DFT results

compound & system & method & remark & surface energy γ (mean of both faces) [J/m²] & total energy relative to the bulk m-phase (P21/c) [meV per cation] & E_rel of the parent crystal (reference: bulk monoclinic P21/c) [meV per cation] & abs. face-to-face vacuum-level offset [eV] \\
\hline
free-standing (100) slab of nonpolar orthorhombic (Pbcn) HfO2 with 4 cation layers & bare slab, Miller indices for a 4.9 × 5.7 × 5.2 Å cell & HSE06 on r²SCAN+rVV10 geometries & not checked against measurements & 1.94 & 963.9 & 65.5 & 0.00 \\